First-principles data

Within r²SCAN + transition-state theory with a kT/h prefactor, a regular N atom near the interface of nitrided SiO2 on the polar faces of 4H-SiC (1.0 Å into the 4H-SiC from interface 2, the C face, (000-1), of 4H-SiC against nitrided SiO2, total charge +1, reaction: H in a bond of the channel → H on the interface's N) (remark: one path at one site in one model; not checked against measurements) is found to have a decadic logarithm of the ZPVE-corrected rate constant of the reverse reaction in s⁻¹ at 125 °C of 5.4 and a decadic logarithm of the ZPVE-corrected rate constant of the reverse reaction in s⁻¹ at 400 °C of 8.7.